Simulation summary

A surface Cu atom (bonded to 9 Cu, and to Al of the adsorbate; 0.1 Å above the adsorbate-free surface's top heavy atom; one of 2 alike) beside intact adsorbed AlBr3 on bare Cu(111) (coverage 1.14 per nm²) was studied in r²SCAN+rVV10, where its shortest bond length Cu-Cu equals 2.48 Å, its longest bond length Cu-Cu equals 2.57 Å and its bond length Cu-Al (to the adsorbate) equals 2.61 Å.